Simulation summary

Task: estimate the rev-vdW-DF2 with HSE06 band edges result for C on the Bi site in tellurobismuthite (Bi₂Te₃) (Δμi = 0 for all elements, relative to the elemental phases) (remark: not checked against measurements).
Answer: formation energy with the Fermi level at midgap 4.69 eV and most stable charge state with the Fermi level at midgap 0.00 e

Task: estimate the r²SCAN+rVV10 with HSE06 band edges result for Mo in an interstitial position in h-BN (space group P6₃/mmc) (Δμi = 0 for all elements, relative to the elemental phases) (remark: a lower state may be missing; not checked against measurements).
Answer: formation energy with the Fermi level at midgap 5.01 eV and most stable charge state with the Fermi level at midgap 0.00 e